Simulation summary

With PET-OMat-S (machine-learned potential), we obtain for Ti3RhCo2 (P4/mmm) a C$_{44}$ of 62.37 GPa, a Hill-averaged Poisson ratio of 0.363, a polycrystalline longitudinal sound velocity of 5.515 km s⁻¹, a transverse wave speed c$_{T}$ in a polycrystalline solid of 2.554 km s⁻¹ and a θ$_{D}$ from elastic constants of 356.7 K.

With PET-OMAD-S (machine-learned potential), we obtain for the lanthanum lutetium tin nitride La2LuSnN (#123) a C$_{44}$ of 39.42 GPa, a Hill-averaged Poisson ratio of 0.354, a polycrystalline longitudinal sound velocity of 3.563 km s⁻¹, a transverse wave speed c$_{T}$ in a polycrystalline solid of 1.694 km s⁻¹ and a θ$_{D}$ from elastic constants of 196.6 K.

Calculations on SrCd$_{2}$H$_{6}$ (P$\bar{3}$1m, #162) with PET-OMat-S+D3(BJ) (machine-learned potential) yield a C$_{44}$ of 19.82 GPa, a maximum zone-centre phonon frequency ω$_{max}$ of the modelled cell of 1270 1/cm, a Hill-averaged Poisson ratio of 0.381, a polycrystalline longitudinal sound velocity of 3.460 km s⁻¹, a transverse wave speed c$_{T}$ in a polycrystalline solid of 1.517 km s⁻¹ and a θ$_{D}$ from elastic constants of 212.3 K.

With PBEsol, we obtain for ScCuPb (F$\bar{4}$3m, #216) a C$_{44}$ of 52.21 GPa, a Hill-averaged Poisson ratio of 0.254, a polycrystalline longitudinal sound velocity of 4.207 km s⁻¹, a transverse wave speed c$_{T}$ in a polycrystalline solid of 2.417 km s⁻¹ and a θ$_{D}$ from elastic constants of 292.8 K.

With PET-MAD-S 1.6 (machine-learned potential), we obtain for BaRaPd$_{2}$O$_{6}$ (P3m1, #156) a C$_{44}$ of 11.46 GPa, a Hill-averaged Poisson ratio of 0.321, a polycrystalline longitudinal sound velocity of 3.905 km s⁻¹, a transverse wave speed c$_{T}$ in a polycrystalline solid of 2.005 km s⁻¹ and a θ$_{D}$ from elastic constants of 270.4 K.

With PBEsol, we obtain for B2 PdAl a C$_{44}$ of 89.87 GPa, a Hill-averaged Poisson ratio of 0.354, a polycrystalline longitudinal sound velocity of 5.590 km s⁻¹, a transverse wave speed c$_{T}$ in a polycrystalline solid of 2.658 km s⁻¹ and a θ$_{D}$ from elastic constants of 368.5 K.

Calculations on In$_{4}$PAsSb$_{2}$ (P$\bar{4}$2m, #111) with r²SCAN yield a C$_{44}$ of 33.36 GPa, a Hill-averaged Poisson ratio of 0.285, an empirically predicted hardness H$_{V}$ of 3.912 GPa, a polycrystalline longitudinal sound velocity of 3.988 km s⁻¹, a transverse wave speed c$_{T}$ in a polycrystalline solid of 2.187 km s⁻¹ and a θ$_{D}$ from elastic constants of 231.1 K.

With SevenNet-0+D3(BJ) (machine-learned potential), we obtain for CsCd$_{4}$P$_{2}$As (P4/mmm, #123) a C$_{44}$ of 6.89 GPa, a Hill-averaged Poisson ratio of 0.345, a polycrystalline longitudinal sound velocity of 2.751 km s⁻¹, a transverse wave speed c$_{T}$ in a polycrystalline solid of 1.339 km s⁻¹ and a θ$_{D}$ from elastic constants of 150.8 K.

With SOGGA, we obtain for RbKCl$_{2}$ (Fm$\bar{3}$m, #225) a C$_{44}$ of 7.29 GPa, a Hill-averaged Poisson ratio of 0.274, a polycrystalline longitudinal sound velocity of 3.489 km s⁻¹, a transverse wave speed c$_{T}$ in a polycrystalline solid of 1.948 km s⁻¹ and a θ$_{D}$ from elastic constants of 213.3 K. In experiments on K0.5Rb0.5Cl (alloy, rock salt, Fm-3m), the Poisson's ratio is 0.288 (300 K, Hill average from single-crystal constants, resonance), the longitudinal speed of sound is 3.393 km/s (300 K, Hill average from single-crystal constants, resonance), the transverse speed of sound is 1.851 km/s (300 K, Hill average from single-crystal constants, resonance) and the Debye temperature is 191 K (300 K, from elastic constants, Hill average from single-crystal constants, resonance).

Calculations on CuRh$_2$RuSc$_8$ (I4/mmm) with PET-MAD-S 1.6 (machine-learned potential) yield a C$_{44}$ of 42.40 GPa, a Hill-averaged Poisson ratio of 0.305, a polycrystalline longitudinal sound velocity of 4.857 km s⁻¹, a transverse wave speed c$_{T}$ in a polycrystalline solid of 2.573 km s⁻¹ and a θ$_{D}$ from elastic constants of 318.6 K.

Calculations on CuGa$_{4}$AlTe$_{8}$ (P$\bar{4}$2m, #111) with LDA yield a C$_{44}$ of 28.45 GPa, a Hill-averaged Poisson ratio of 0.264, a polycrystalline longitudinal sound velocity of 3.483 km s⁻¹, a transverse wave speed c$_{T}$ in a polycrystalline solid of 1.973 km s⁻¹ and a θ$_{D}$ from elastic constants of 212.9 K.

Calculations on ZnSc2SnN4 (I-4) with MACE-MPA-0 (machine-learned potential) yield a C$_{44}$ of 57.57 GPa, a Hill-averaged Poisson ratio of 0.350, a polycrystalline longitudinal sound velocity of 6.143 km s⁻¹, a transverse wave speed c$_{T}$ in a polycrystalline solid of 2.948 km s⁻¹ and a θ$_{D}$ from elastic constants of 406.5 K.

With PBEsol, we obtain for Hg$_{4}$SnPb$_{3}$S$_{4}$ (P3m1, #156) a C$_{44}$ of 15.74 GPa, a maximum zone-centre phonon frequency ω$_{max}$ of the modelled cell of 215.4 1/cm, a mixing energy relative to HgSnS and HgPbS in the P3m1 structure of -5.128 meV per atom, a Hill-averaged Poisson ratio of 0.327, a polycrystalline longitudinal sound velocity of 2.288 km s⁻¹ and a transverse wave speed c$_{T}$ in a polycrystalline solid of 1.161 km s⁻¹.

With PBEsol, we obtain for Y$_{3}$Ag$_{3}$ZrTe$_{8}$ (R$\bar{3}$m, #166) a C$_{44}$ of 9.20 GPa, a Hill-averaged Poisson ratio of 0.361, a polycrystalline longitudinal sound velocity of 3.255 km s⁻¹, a transverse wave speed c$_{T}$ in a polycrystalline solid of 1.516 km s⁻¹ and a θ$_{D}$ from elastic constants of 165.3 K.

Calculations on Cd$_{3}$Mg$_{3}$S$_{5}$Te (P3m1, #156) with SevenNet-0 (machine-learned potential) yield a C$_{44}$ of 12.67 GPa, a Hill-averaged Poisson ratio of 0.362, a polycrystalline longitudinal sound velocity of 4.261 km s⁻¹, a transverse wave speed c$_{T}$ in a polycrystalline solid of 1.984 km s⁻¹ and a θ$_{D}$ from elastic constants of 224.2 K.

With PET-MAD-S 1.6 (machine-learned potential), we obtain for Cd$_{4}$SO$_{3}$ (P6$_{3}$mc, #186) a C$_{44}$ of 13.55 GPa, a maximum zone-centre phonon frequency ω$_{max}$ of the modelled cell of 461.7 1/cm, a Hill-averaged Poisson ratio of 0.434, a polycrystalline longitudinal sound velocity of 4.235 km s⁻¹, a transverse wave speed c$_{T}$ in a polycrystalline solid of 1.443 km s⁻¹ and a θ$_{D}$ from elastic constants of 186.0 K.

With MACE-MPA-0 (machine-learned potential), we obtain for BaGa$_3$Ru (I4mm) a C$_{44}$ of 9.52 GPa, a Hill-averaged Poisson ratio of 0.350, a polycrystalline longitudinal sound velocity of 3.589 km s⁻¹, a transverse wave speed c$_{T}$ in a polycrystalline solid of 1.724 km s⁻¹ and a θ$_{D}$ from elastic constants of 200.6 K.

Calculations on TaAs (I41md) with PBEsol yield a C$_{44}$ of 95.71 GPa, a Hill-averaged Poisson ratio of 0.278, a polycrystalline longitudinal sound velocity of 5.106 km s⁻¹, a transverse wave speed c$_{T}$ in a polycrystalline solid of 2.831 km s⁻¹ and a θ$_{D}$ from elastic constants of 364.5 K.

With PBEsol, we obtain for In3GaAlAs5 (R3m) a C$_{44}$ of 26.89 GPa, a Hill-averaged Poisson ratio of 0.284, an empirically predicted hardness H$_{V}$ of 4.580 GPa, a polycrystalline longitudinal sound velocity of 4.395 km s⁻¹, a transverse wave speed c$_{T}$ in a polycrystalline solid of 2.412 km s⁻¹ and a θ$_{D}$ from elastic constants of 270.3 K.

Calculations on MoNiGe (P-6m2) with SevenNet-0 (machine-learned potential) yield a C$_{44}$ of 55.65 GPa, a Hill-averaged Poisson ratio of 0.391, a polycrystalline longitudinal sound velocity of 5.712 km s⁻¹, a transverse wave speed c$_{T}$ in a polycrystalline solid of 2.414 km s⁻¹ and a θ$_{D}$ from elastic constants of 338.1 K.

Calculations on Mg$_{3}$Zn$_{2}$O$_{5}$ (R$\bar{3}$m, #166) with PET-OMAD-S (machine-learned potential) yield a C$_{44}$ of 78.22 GPa, a Hill-averaged Poisson ratio of 0.271, a polycrystalline longitudinal sound velocity of 7.779 km s⁻¹, a transverse wave speed c$_{T}$ in a polycrystalline solid of 4.363 km s⁻¹ and a θ$_{D}$ from elastic constants of 682.4 K.

With PET-OMat-S (machine-learned potential), we obtain for Sr$_{2}$LaAl$_{9}$ (R$\bar{3}$m, #166) a C$_{44}$ of 33.76 GPa, a Hill-averaged Poisson ratio of 0.231, a polycrystalline longitudinal sound velocity of 5.494 km s⁻¹, a transverse wave speed c$_{T}$ in a polycrystalline solid of 3.251 km s⁻¹ and a θ$_{D}$ from elastic constants of 384.0 K.

Calculations on CuAl$_{4}$InO$_{8}$ (R3m, #160) with SevenNet-0 (machine-learned potential) yield a C$_{44}$ of 68.17 GPa, a Hill-averaged Poisson ratio of 0.320, a polycrystalline longitudinal sound velocity of 7.726 km s⁻¹, a transverse wave speed c$_{T}$ in a polycrystalline solid of 3.974 km s⁻¹ and a θ$_{D}$ from elastic constants of 607.7 K.

With SevenNet-0 (machine-learned potential), we obtain for Ruddlesden–Popper Cs$_{3}$Cd$_{2}$Cl$_{7}$ a C$_{44}$ of 6.69 GPa, a Hill-averaged Poisson ratio of 0.329, a polycrystalline longitudinal sound velocity of 3.075 km s⁻¹, a transverse wave speed c$_{T}$ in a polycrystalline solid of 1.553 km s⁻¹ and a θ$_{D}$ from elastic constants of 161.3 K.

Calculations on Rh3CuAl4 (P4/mmm) with MACE-MPA-0 (machine-learned potential) yield a C$_{44}$ of 104.0 GPa, a Hill-averaged Poisson ratio of 0.297, a polycrystalline longitudinal sound velocity of 6.242 km s⁻¹, a transverse wave speed c$_{T}$ in a polycrystalline solid of 3.353 km s⁻¹ and a θ$_{D}$ from elastic constants of 469.1 K.

With MACE-MPA-0 (machine-learned potential), we obtain for BeZn4S2Se3 (R3m) a C$_{44}$ of 25.79 GPa, a Hill-averaged Poisson ratio of 0.305, a polycrystalline longitudinal sound velocity of 4.785 km s⁻¹, a transverse wave speed c$_{T}$ in a polycrystalline solid of 2.533 km s⁻¹ and a θ$_{D}$ from elastic constants of 304.6 K.

With MACE-MPA-0 (machine-learned potential), we obtain for SrMgZnAl$_{2}$ (I$\bar{4}$m2, #119) a C$_{44}$ of 33.14 GPa, a Hill-averaged Poisson ratio of 0.251, a polycrystalline longitudinal sound velocity of 4.692 km s⁻¹, a transverse wave speed c$_{T}$ in a polycrystalline solid of 2.706 km s⁻¹ and a θ$_{D}$ from elastic constants of 312.8 K.

Calculations on Ta2RhNiCu2Al2 (P-4m2) with PET-OMat-S (machine-learned potential) yield a C$_{44}$ of 80.27 GPa, a Hill-averaged Poisson ratio of 0.372, a polycrystalline longitudinal sound velocity of 4.870 km s⁻¹, a transverse wave speed c$_{T}$ in a polycrystalline solid of 2.197 km s⁻¹ and a θ$_{D}$ from elastic constants of 304.5 K.

Calculations on Hg2Zn5STe6 (R3m) with PET-OMat-S (machine-learned potential) yield a C$_{44}$ of 15.95 GPa, a Hill-averaged Poisson ratio of 0.314, a polycrystalline longitudinal sound velocity of 3.234 km s⁻¹, a transverse wave speed c$_{T}$ in a polycrystalline solid of 1.686 km s⁻¹ and a θ$_{D}$ from elastic constants of 180.4 K.

Calculations on Hg$_{8}$Se$_{5}$Te$_{3}$ (P3m1, #156) with PBEsol yield a C$_{44}$ of 11.43 GPa, a Hill-averaged Poisson ratio of 0.369, a polycrystalline longitudinal sound velocity of 2.839 km s⁻¹, a transverse wave speed c$_{T}$ in a polycrystalline solid of 1.292 km s⁻¹ and a θ$_{D}$ from elastic constants of 138.2 K.

With PBEsol, we obtain for AgCuCdSnSe$_{4}$ (I$\bar{4}$, #82) a C$_{44}$ of 24.61 GPa, a Hill-averaged Poisson ratio of 0.365, a polycrystalline longitudinal sound velocity of 3.726 km s⁻¹, a transverse wave speed c$_{T}$ in a polycrystalline solid of 1.720 km s⁻¹ and a θ$_{D}$ from elastic constants of 195.9 K.

Calculations on SrV$_{2}$PdO$_{8}$ (P$\bar{3}$, #147) with PET-MAD-S 1.6 (machine-learned potential) yield a C$_{44}$ of 45.98 GPa, a Hill-averaged Poisson ratio of 0.205, a polycrystalline longitudinal sound velocity of 4.324 km s⁻¹, a transverse wave speed c$_{T}$ in a polycrystalline solid of 2.635 km s⁻¹ and a θ$_{D}$ from elastic constants of 364.1 K.